{"compound": "A15 PdV3", "system": "ε_[111] = +1.5%, uniaxial", "method": "GGA-PBEsol", "mean density of states in a window of roughly ±0.2 eV centred on EF [states/eV per atom]": 1.601, "E_strain [meV atom⁻¹]": 1.617, "stress along the uniaxial loading direction (positive for tension) [GPa]": 2.656}
{"compound": "tetragonal Al4CeIrSi2", "space_group": "P4/mmm", "method": "GGA-PBEsol", "remark": "doubtful: the average over energy may be far from the value at the Fermi level itself, and can even change the other way", "mean density of states in a window of roughly ±0.2 eV centred on EF [states/eV per atom]": 0.988}
{"compound": "rhombohedral ordered Ga0.6Al0.4P0.2Sb0.8", "space_group": "R3m", "system": "ε_[11-20] = -3.6%, uniaxial", "method": "GGA-PBEsol", "mean density of states in a window of roughly ±0.2 eV centred on EF [states/eV per atom]": 0.029, "E_strain [meV atom⁻¹]": 9.455, "stress along the uniaxial loading direction (positive for tension) [GPa]": -3.159}
{"compound": "orthorhombic CCdHf2", "space_group": "Cmcm", "method": "GGA-PBEsol", "mean density of states in a window of roughly ±0.2 eV centred on EF [states/eV per atom]": 0.352}
{"compound": "cubic In4V", "space_group": "Im-3m", "method": "DFT-LDA", "mean density of states in a window of roughly ±0.2 eV centred on EF [states/eV per atom]": 0.888, "degree of spin polarisation around EF [%]": -9.65, "maximum site-projected spin moment [μB]": 0.318}
{"compound": "rhombohedral AgMnS2", "space_group": "R3m", "method": "SCAN", "mean density of states in a window of roughly ±0.2 eV centred on EF [states/eV per atom]": 0.329, "mean Fermi speed [10⁵ m/s]": 3.067}
{"compound": "trigonal BiCo2O6", "space_group": "P-31m", "method": "r²SCAN", "mean density of states in a window of roughly ±0.2 eV centred on EF [states/eV per atom]": 0.537, "degree of spin polarisation around EF [%]": -73.25, "maximum site-projected spin moment [μB]": 0.442}
{"compound": "K2TaBr6", "space_group": "Fm-3m", "system": "+2.4% uniaxial strain along [110]", "method": "MS0", "mean density of states in a window of roughly ±0.2 eV centred on EF [states/eV per atom]": 1.007}